formula	space group	system	functional	remark	defect concentration n_d that lowers κ_L by 10% at 300 K [per cm³]	defect concentration n_d that lowers κ_L by 50% at 300 K [per cm³]
4H-silicon carbide	P6₃mc, No. 186	substitutional tungsten impurity at the carbon site, 4H polytype, C(h) site, neutral, W relaxed off-site into an interstitial-vacancy-like configuration, directionally averaged	PBEsol (partly with r2SCAN force constants) + T-matrix and Boltzmann transport	the same calculation in r2SCAN missed its lab check; from a small supercell, whose images affect the defect strongly	5.8e+17	1.5e+19